{"formula": "SnZrCu4Te6", "sg": "Cm, No. 8", "xc": "r2SCAN", "average distance from the Te site to its 4 nearest neighbors [Å]": 2.660}
{"formula": "WScO4", "sg": "I4_1/a, No. 88", "xc": "PBEsol", "remark": "doubtful: the average over energy may be far from the value at the Fermi level itself, and can even change the other way", "average DOS within approximately ±0.4 eV of the Fermi level [states/eV per atom]": 0.573}